DFT results

| Compound | Space group | Theory | Result |
|---|---|---|---|
| Ag5 In1 | Amm2 | r²SCAN | ⟨q_Bader⟩(Ag) -0.07 e; ⟨q_Bader⟩(In) 0.35 e |
| Cd1 Cl5 In1 Pb1 | C2/c | r2SCAN+rVV10 | ⟨q_Bader⟩(Pb) 1.35 e; ⟨q_Bader⟩(Cd) 1.18 e; ⟨q_Bader⟩(In) 0.82 e; ⟨q_Bader⟩(Cl) -0.67 e |